DFT results

rev-vdW-DF2 run on α-cristobalite SiO2(101) with 4.9 single silanols per nm², band of the umbrella of CH3 bonded to Ga (2 modes per cell) at the reacting site after the step O-SiMe3* + GaMe3 → O-GaMe2* + SiMe4 (earlier: SiMe3(NMe2) binds at O-H and loses NMe2 as HNMe2), 1.6 nm² cell (remark: such values missed their lab check in r2SCAN+rVV10; the product may have lower forms) finished: ω_harm (intensity-weighted mean) = 1198 cm-1